Calculations on an O atom (neighbours Ga at 1.78 Å (which has 4 O), Zn at 1.89 Å (4 O), Zn at 1.94 Å (4 O); H at 2.30 Å; 2.3 Å from the defect) at interstitial H (charge -1; as H on metal; nearest metals Zn at 1.6 Å, Zn at 1.8 Å, Zn at 2.6 Å, Ga at 2.9 Å and Ga at 3.4 Å) in amorphous InGaZnO_x (In/Ga/Zn molar ratio 1/3/6) with r²SCAN ΔSCF (remark: not checked against measurements; a learned potential made the glass; usually not the lowest form at this charge; includes a lasting rearrangement of the glass; without the cell's charged background, about 0.2 eV higher per unit of positive charge) yield an O 1s core-level binding energy shift relative to the O average in the defect-free film of -0.57 eV.
Calculations on an O atom (bonded to 2 Si at 1.62 to 1.63 Å with an angle of 129°; 4.1 Å from the defect's centre; 2.1 Å into the amorphous SiO2 from the interface) at an O dangling bond (backed by one Si) with added CH3 (charge 0; 4.8 Å into the amorphous SiO2 from the interface) in a stack of Si(001) with an overlayer of SiO$_{2}$ with PBEsol ΔSCF on HSE06 geometries (remark: atoms' shifts narrowly missed their lab check; one small model of the interface) yield a ΔE$_{B}$(O 1s) relative to the same atom in the defect-free system of -0.32 eV, an O 1s core-level shift in the initial-state approximation, with respect to the same atom in the absence of the defect of -0.38 eV and a final-state (screening) contribution to the O 1s binding energy shift relative to the same atom in the defect-free structure of 0.06 eV.
Calculations on a H interstitial adjacent to a Li-on-Be substitution in wurtzite BeO (charge 0, atom: O with 1 H at 0.97 Å and 3 Be at 1.69 Å, 1.0 Å from the defect) with HSE06 ΔSCF on r²SCAN geometries (remark: such values missed their lab check) yield an O 1s binding energy shift with respect to the pristine bulk of 1.99 eV.
With HSE06 ΔSCF on r²SCAN geometries, we obtain for an O monovacancy adjacent to an Y-on-Hf substitution in HfSiO$_{4}$ (space group I4$_{1}$/amd, No. 141) (charge +1, atom: O with 2 Si at 1.65 to 1.76 Å and 1 Hf at 2.29 Å, 4.2 Å from the defect) (remark: such values missed their lab check) an O 1s binding energy shift with respect to the pristine bulk of 1.61 eV.
Calculations on Be on Ga's site next to a vacancy of O in beta-Ga2O3 (space group C2/m) (charge -1, on the O site with 3 Ga at 1.84 to 1.94 Å and the Ga site with 6 O at 1.94 to 2.07 Å, atom: O with 1 Be at 1.61 Å and 3 Ga at 1.88 to 2.14 Å, 1.6 Å from the defect) with PBEsol ΔSCF on r²SCAN geometries (remark: such values missed their lab check) yield an O 1s core-level shift relative to the same site in the perfect crystal of -0.21 eV and an O 1s BE shift referenced to the mean over O sites in the pristine host of -0.10 eV.
Calculations on an O atom (bonded to C, and to Ru of the surface; one of 2 alike) of intact adsorbed Co(CO)3(NO) on bare Ru(0001) (coverage 0.99 per nm²) with r²SCAN ΔSCF on r²SCAN+rVV10 geometries (remark: not checked against measurements; partly dissociated, with a bond stretched by over 18%) yield an O 1s binding energy shift relative to O bonded to C in gas-phase Co(CO)$_{3}$(NO) (work function of the adsorbate-free surface added) of -4.02 eV, an O 1s BE shift, initial-state part (adsorbate-free surface WF added, reference: O bonded to C in gas-phase Co(CO)$_{3}$(NO)) of -0.67 eV and an electronic relaxation part of the work-function-corrected oxygen 1s XPS shift vs. O attached to C in Co(CO)$_{3}$(NO) vapour (Φ of the adsorbate-free surface added) of -3.35 eV.
With HSE06 ΔSCF on r²SCAN geometries, we obtain for Al on Zr's site next to Ta on Hf's site in HfZrO4 (space group Pc) (polar orthorhombic phase, Hf and Zr in alternate (001) planes, charge 0, atom: O with 1 Ta at 1.94 Å, 1 Zr at 2.06 Å and 1 Hf at 2.17 Å, 1.9 Å from the defect) (remark: such values missed their lab check) an O 1s core-level shift relative to the same site in the perfect crystal of -0.17 eV and an O 1s BE shift referenced to the mean over O sites in the pristine host of 0.06 eV.
With LAK ΔSCF on r²SCAN geometries, we obtain for an O atom (neighbours In at 2.06 Å (which has 6 O), In at 2.07 Å (6 O), In at 2.20 Å (6 O)) in indium zinc oxide (amorphous, 5 In per 1 Zn) (quenched sample no. 3, free of defects) (remark: not checked against measurements; a learned potential made the glass) an O 1s core-level binding energy shift relative to the O average in the defect-free film of -0.49 eV.